compound & system & method & remark & result \\
\hline
clean (110) surface of molybdenum & reaction Ru(tmm)(CO)3 → Ru(tmm)(CO)2* + CO* (Ru(tmm)(CO)3 = tricarbonyl(trimethylenemethane)ruthenium) at a full inhibitor layer of 3-hexyne (bound by hexyne → C6H9* + ½ H2; 3.3 per nm²), 1.54 nm² of surface per supercell & rev-vdW-DF2//r2SCAN+rVV10 & not checked against measurements & adsorbed-product state energy with respect to the isolated reactants -0.26 eV \\
the reaction HCN* → CH* + N* on Ru(0001) & - & r2SCAN+rVV10//rev-vdW-DF2 & not checked against measurements & reaction energy with each species adsorbed separately -1.22 eV \\
hydroxylated m-ZrO$_{2}$($\bar{1}$11) with 4.5 bridging OH/nm² & reaction O-H* + MoCl5 → O-MoCl4* + HCl at a full inhibitor layer of butanethiol (bound by BuSH + OH* → C4H9S* + H2O; 3.0 per nm²), 1.33 nm² of surface per supercell & rev-vdW-DF2//r2SCAN+rVV10 & not checked against measurements & ΔE, separated reactants → separated products -0.86 eV \\
reaction CHCHC* → C2H2* + C* on Si-terminated hexagonal MoSi2(10-11) & - & rev-vdW-DF2 & not checked against measurements & reaction energy with each species adsorbed separately 0.20 eV \\
dissociation of adsorbed SiHOC(CH$_{3}$)(CHC(CH$_{3}$)(O)) into acac* and SiH* on Ir(211) & acac: acetylacetonate & rev-vdW-DF2 & not checked against measurements & reaction energy with each species adsorbed separately -0.57 eV \\
reaction OH* → H* + O* on Mo/N-terminated β-Mo2N(001) & - & RPBE//rev-vdW-DF2 & not checked against measurements & reaction energy with each species adsorbed separately -0.22 eV \\
a-Si$_{3}$N$_{4}$ with an areal density of 4.3 per nm² for NH$_{2}$ and 4.3 per nm² for NH & reaction [C5H7O2]* + HfCp2Cl2 → Cl* + [C5H7O2]Hf(C5H5)2Cl (HfCp2Cl2 = dichlorobis(cyclopentadienyl)hafnium) at a full inhibitor layer of acetylacetone (enol) (bound by Hacac + NH2* → C5H7O2* + NH3; 3.4 per nm²), less one molecule per cell,, 1.16 nm² of surface per supercell & ωB97M-V//r2SCAN+rVV10 & not checked against measurements; its edge-sharing tetrahedra may be unusually reactive; one patch of a glass that a learned potential made; the slab has a lower form & ΔE, separated reactants → separated products 1.17 eV \\
amorphous SiO$_{2}$ with a methylated surface, used as a model of SiOCH, having 2.8 Si-CH$_{3}$ and 1.4 OH per square nanometer & reaction OctPO3H2 → C8H18O3P* + H* (by O-H scission, opening one of the surface's Si-O bonds; OctPO3H2 = octylphosphonic acid), 2.90 nm² of surface per supercell & rev-vdW-DF2//r2SCAN+rVV10 & not checked against measurements; one patch of a glass that a learned potential made; the slab may have a lower form & reaction energy to the adsorbed products relative to the separated reactants (annealed surface) -0.18 eV \\
Si(001)-(2×1):H at an in-plane strain of +1.5% & reaction H* + H* → H2(g) (recombinative desorption) at neighbouring atoms of two dimers in one row (Si-H and Si-H), slab model with a 2.44 nm² lateral cell & HSE06-D3(BJ)//r2SCAN+rVV10 & not checked against measurements & reaction energy to the separated products 2.31 eV; E$_{rxn}$, adsorbed final state, no desorption 2.23 eV; desorption energy of the gaseous product 0.08 eV \\
surface reaction Rh(CH$_{2}$CHCHCH$_{2}$)_ads → Rh(CH$_{2}$CHCCH$_{2}$)_ads + H_ads on single-crystal Rh(211) & - & RPBE//rev-vdW-DF2 & this method puts whole depositions too far uphill & reaction energy with each species adsorbed separately 0.25 eV \\
the reaction acac* + H2O* → Hacac* + OH* on Co(0001) & Hacac: acetylacetone (enol), acac: acetylacetonate & optB88-vdW//rev-vdW-DF2 & not checked against measurements & reaction energy with each species adsorbed separately 0.02 eV \\
N$_{2}$(ads) → 2 N(ads) on mixed-terminated (Co/Si) CoSi$_{2}$(110) & - & r2SCAN+rVV10//rev-vdW-DF2 & not checked against measurements & reaction energy with each species adsorbed separately -0.32 eV \\
reaction Ni(dmap)2* → Ni(CH3N(CH3)CHCH(CH3)O)(dmap)* + H* on Ni/Si-terminated NiSi(111) & dmap: 1-dimethylamino-2-propoxide & rev-vdW-DF2 & this method puts whole depositions too far uphill & reaction energy with each species adsorbed separately -1.80 eV \\
clean (111) surface of copper & reaction RuO4 → RuO3* + O* at a full inhibitor layer of benzenethiol (bound by PhSH → C6H5S* + ½ H2; 5.4 per nm²), less one molecule per cell,, 1.48 nm² of surface per supercell & rev-vdW-DF2//r2SCAN+rVV10 & not checked against measurements; the inhibitors move aside, over an unknown barrier & adsorbed-product state energy with respect to the isolated reactants -1.41 eV \\
surface reaction H$_{2}$O_ads → OH_ads + H_ads on single-crystal W(110) & - & RPBE//rev-vdW-DF2 & not checked against measurements & reaction energy with each species adsorbed separately -1.08 eV \\
TiN(111) surface with 1 ML of NH at the lattice positions of the next N layer & reaction N-H* + RuO4 → N-RuO3(OH)*, 0.93 nm² of surface per supercell & RPBE//r2SCAN+rVV10 & not checked against measurements; a structure isn't fully relaxed; other bonds change too & reaction energy to the adsorbed products relative to the separated reactants (annealed surface) -1.79 eV \\